First-principles data

| crystal | system | theory | remark | result |
|---|---|---|---|---|
| H segregated to the coincidence interface between Cu(111) and N-terminated wurtzite AlN(000-1) | Γ = 1/0.72 atoms/nm², 13:9 interface supercell, twisted by 13.9°, AlN lattice strained -2.2% and -2.2% | GGA-PBEsol | the same calculation in r2SCAN missed its lab check; an idealized interface, with no sites tried inside the AlN; the cell's two interfaces act on each other across the thin layer; the fracture surfaces are metastable; the conductor would break within itself first | effect of solute on work of separation, per solute atom, Rice-Wang (positive = cohesion-enhancing, negative = embrittling), Cu-side fracture surface carrying the solute 0.24 eV |
| Ti substituting for Si at the Σ5 (310)[001] symmetric tilt grain boundary in fluorite NiSi$_{2}$ | Γ = 1/0.92 atoms/nm² | GGA-PBEsol | not checked against measurements; may depend strongly on the coverage; the fracture surfaces are metastable; the cut leaves faces that lie above the crystal's plain ones | ΔW$_{sep}$ per solute atom (Rice-Wang), solute at the most stable site of either fracture surface, negative for embrittlement 0.87 eV |
| Al substituting for Si at the coincidence interface of Si-terminated CoSi2(111) with N-terminated WC-type TaN(0001) | one solute atom per 0.86 nm², matched at 7:12 surface cells, rotated by 10.9°, TaN strained by -2.2% and -2.2% | GGA-PBEsol | the same calculation in r2SCAN missed its lab check; an idealized interface, with no sites tried inside the TaN; a lower structure may exist; the clean interface may be only metastable; the conductor would break within itself first; the fracture surfaces are metastable | ΔW$_{sep}$ per solute atom (Rice-Wang), solute on the TaN fracture surface, negative for embrittlement -0.12 eV |
| Rh at the Σ5 (310)/[001] symmetric tilt GB in body-centred cubic Mo | Γ = 1/0.78 atoms/nm² | r²SCAN | only its sign was checked against measurements | ΔW$_{sep}$ per solute atom (Rice-Wang), solute at the most stable site of either fracture surface, negative for embrittlement -0.66 eV; ΔW$_{sep}$ per unit area with the solute on its preferred fracture surface, at the most stable site -0.13 J/m^2 |
| P solute atom at the [1-10]-axis Σ3 symmetric tilt CSL boundary on the (112) plane of bcc W | Γ = 1/0.74 atoms/nm² | r²SCAN | only its sign was checked against measurements | ΔW$_{sep}$ per solute atom (Rice-Wang), solute at the most stable site of either fracture surface, negative for embrittlement -3.20 eV; ΔW$_{sep}$ per unit area with the solute on its preferred fracture surface, at the most stable site -0.69 J/m^2 |
| Si-site Ti substitution at the coincidence interface joining tetragonal WSi$_{2}$(110) to Si-terminated 3C-SiC(111) | Γ = 1/0.71 atoms/nm², 4:9 interface supercell, twisted by 0.2°, SiC lattice strained -1.7% and -2.5% | r²SCAN | this method missed its lab check; an idealized interface, with no sites tried inside the SiC; includes a transfer of charge that parted faces wouldn't have | ΔW$_{sep}$ per solute atom (Rice-Wang), solute on the SiC fracture surface, negative for embrittlement 2.03 eV; shift in the work of separation per unit interface area due to segregation, for cleavage leaving the solute on SiC 0.46 J/m^2 |
| Hf at the coincidence interface of Ru(0001) with β-Si3N4(0001) | one solute atom per 1.58 nm², matched at 25:3 surface cells, rotated by 30°, Si3N4 strained by 2.6% and 2.6% | RPBE | the same calculation in r2SCAN missed its lab check; an idealized interface, with no sites tried inside the Si3N4; the fracture surfaces are metastable | effect of solute on work of separation, per solute atom, Rice-Wang (positive = cohesion-enhancing, negative = embrittling), Ru-side fracture surface carrying the solute 0.42 eV |
| W on the Al site at the Σ11 (113)[1-10] symmetric tilt grain boundary in L1_2 Al$_{3}$Sc | Γ = 1/1.11 atoms/nm² | RPBE | not checked against measurements | free-surface minus interface segregation energy per solute atom (Rice-Wang, negative = embrittling), with the solute at its as-cleaved surface site 0.75 eV |